PET-OMAD-S (machine-learned potential) gives CaIrGaSn [No. 36] a bulk modulus of 75 GPa.

DFT (PBEsol) gives MnCo3Pt7Ni5 [No. 44] a bulk modulus of 236 GPa.

MACE-MPA-0 (machine-learned potential) predicts that Sc4AsS2 [No. 63] has a bulk modulus of 98 GPa.

EAM (force field) gives TaTi2Mo5 [No. 131] a bulk modulus of 209 GPa.

SevenNet-0 (machine-learned potential) gives Mg2CdZn2Se5 [No. 160] a bulk modulus of 48 GPa.

DFT (PBEsol) predicts that K3RbCdP2 [R3m] has a bulk modulus of 17 GPa.

DFT (PBEsol) gives CaNiSiGe2 [No. 107] a bulk modulus of 94 GPa.

DFT (PBEsol) gives SrPbSe2 [No. 166] a bulk modulus of 49 GPa.